{"compound": "O(2×1)/Mo(110) with threefold-hollow adsorption at θ_O = 0.5", "system": "Cl atom (bonded to Hf, and to 2 Mo of the surface) of intact adsorbed HfCl4, coverage 0.89 per nm²", "method": "RPBE ΔSCF on r2SCAN+rVV10 geometries", "remark": "its lab check passed, but had no case like this; at best metastable, as a reacted form is lower", "Cl 2p3/2 XPS peak position on a Fermi-referenced binding-energy scale calibrated with one measured line [eV]": 198.94}
{"compound": "a-HfO2 functionalized with OH at 6.7 groups/nm²", "system": "Cl atom (bonded to 3 F, and to O of the surface) of intact adsorbed ClF3, coverage 0.84 per nm²", "method": "r2SCAN ΔSCF on r2SCAN+rVV10 geometries", "remark": "its lab check passed, but had no case like this; one small patch, and a learned potential made the glass; at best metastable, as a reacted form is lower; less sure, as electrons probably drifted into a level that the hole pulls down", "Cl 2p3/2 BE (vs. E_vac of the adsorbate-free surface, one-point calibration to experiment) [eV]": 208.09}
{"compound": "CH3-terminated amorphous SiO2 (4.1 Si-CH3 nm⁻²)", "system": "Cl atom (bonded to Si of the surface) of reacted SiCl4 (split into Cl3Si (on O) and Cl (on Si)), coverage 0.69 per nm²", "method": "HSE06 ΔSCF on r2SCAN+rVV10 geometries", "remark": "its lab check passed, but had no case like this; one small patch, and a learned potential made the glass; other products may be lower", "Cl 2p3/2 BE (vs. E_vac of the adsorbate-free surface, one-point calibration to experiment) [eV]": 205.20}
{"compound": "pristine Ir(111)", "system": "Cl atom (in Cl5W; bonded to W, and to Ir of the surface; one of 4 alike) of reacted WCl6 (split into Cl5W (on Ir) and Cl (on Ir)), coverage 0.98 per nm²", "method": "PBEsol ΔSCF on r2SCAN+rVV10 geometries", "remark": "its lab check passed, but had no case like this; other products may be lower", "Cl 2p3/2 XPS peak position on a Fermi-referenced binding-energy scale calibrated with one measured line [eV]": 198.38}
{"compound": "clean Si(100)-p(2×2) surface with asymmetric dimers", "system": "Cl atom (in CH3AlCl; bonded to Al) of reacted AlMe2Cl (split into CH3AlCl (on Si) and CH3 (on Si)), coverage 0.85 per nm²", "method": "r2SCAN ΔSCF on r2SCAN+rVV10 geometries", "remark": "its lab check passed, but had no case like this; other products may be lower", "Cl 2p3/2 BE (vs. E_vac of the adsorbate-free surface, one-point calibration to experiment) [eV]": 203.36}
{"compound": "bare α-Al2O3(0001)", "system": "Cl atom (in Cl3Ge; bonded to Ge; one of 2 alike) of reacted GeCl4 (split into Cl3Ge (on Al and O) and Cl (on Al)), coverage 0.73 per nm²", "method": "PBEsol ΔSCF on r2SCAN+rVV10 geometries", "remark": "its lab check passed, but had no case like this; other products may be lower", "Cl 2p3/2 BE (vs. E_vac of the adsorbate-free surface, one-point calibration to experiment) [eV]": 205.03}
{"compound": "clean (010) face of orthorhombic NiSi (Pnma, shortest axis b)", "system": "Cl atom (bonded to Hf, and to Ni of the surface; one of 2 alike) of intact adsorbed HfCl4, coverage 0.89 per nm²", "method": "RPBE ΔSCF on r2SCAN+rVV10 geometries", "remark": "its lab check passed, but had no case like this; the thin slab distorts; the surface is metastable, as it has a lower form", "Cl 2p3/2 XPS peak position on a Fermi-referenced binding-energy scale calibrated with one measured line [eV]": 198.97}
{"compound": "Ru(0001)-p(2×2)-O (θ = 1/4, hcp sites)", "system": "Cl atom (bonded to Mo; one of 2 alike) of intact adsorbed MoCl5, coverage 0.99 per nm²", "method": "PBEsol ΔSCF on r2SCAN+rVV10 geometries", "remark": "its lab check passed, but had no case like this; at best metastable, as a reacted form is lower", "Cl 2p3/2 XPS peak position on a Fermi-referenced binding-energy scale calibrated with one measured line [eV]": 197.27}
{"compound": "β-Si3N4(0001) slab terminated by 6.0 NH2 and 6.0 NH per square nanometer of surface", "system": "Cl atom (in C2H6ClSi; bonded to Si; accepting an H bond from N) of the adsorbed product of the step N-H* + SiMe3Cl → N-SiMe2Cl* + CH4, coverage 0.67 per nm²", "method": "PBEsol ΔSCF on r2SCAN+rVV10 geometries", "remark": "its lab check passed, but had no case like this; the product may have lower forms", "Cl 2p3/2 BE (vs. E_vac of the adsorbate-free surface, one-point calibration to experiment) [eV]": 203.72}